Formula  Theory  Remark  Result
amorphous Ni59Zr34Cu7 alloy (at.%)  DFT (r2SCAN)  a learned potential made the glass  mass density 8.03 g/cm3
a-SnO2–GeO2 (77 mol% SnO2, 23 mol% GeO2)  r2SCAN+rVV10  a learned potential made the glass  mass density 6.10 g/cm3
a-(HfO2)0.693(Lu2O3)0.307  r2SCAN+rVV10  a learned potential made the glass  mass density 9.34 g/cm3
a-Si0.74Al0.26O1.65N0.14  r2SCAN+rVV10  a learned potential made the glass  mass density 2.391 g/cm3; tensile modulus 76.305 GPa; average number of nearest neighbors per cation 3.990; bond length (mean) 1.664 Å; ΔEf -2.802 eV/atom
a-(In2O3)0.667(ZrO2)0.2(HfO2)0.133  r2SCAN+rVV10  a learned potential made the glass  mass density 6.92 g/cm3
a-Ge50Te50  r2SCAN+rVV10  a learned potential made the glass  mass density 5.53 g/cm3
a-Si0.65Al0.21B0.14O0.68N0.76  r2SCAN+rVV10  a learned potential made the glass  mass density 2.747 g/cm3; tensile modulus 162.661 GPa; average number of nearest neighbors per cation 3.927; bond length (mean) 1.705 Å; ΔEf -1.880 eV/atom
amorphous Ge21As7Te72  a learned potential  -  mass density 5.319 g/cm3; atomic density 28.504 atoms/nm³; mean coordination number ⟨r⟩ 2.638
amorphous Ga50Zn27In23 oxide  r2SCAN+rVV10  a learned potential made the glass  mass density 5.77 g/cm3
a-In2O3–ZnO (72.4 mol% In2O3, 27.6 mol% ZnO)  r2SCAN+rVV10  a learned potential made the glass  mass density 6.67 g/cm3
amorphous Fe74Co11B15 alloy (at.%)  DFT (r2SCAN)  a learned potential made the glass  mass density 7.545 g/cm3; mean coordination 12.28; bond length (mean) 2.498 Å; ΔEf 0.046 eV/atom
a-(SiO2)0.555(ZnO)0.398(B2O3)0.047  r2SCAN+rVV10  a learned potential made the glass  mass density 3.146 g/cm3; tensile modulus 66.374 GPa; average number of nearest neighbors per cation 3.966; bond length (mean) 1.750 Å; ΔEf -2.491 eV/atom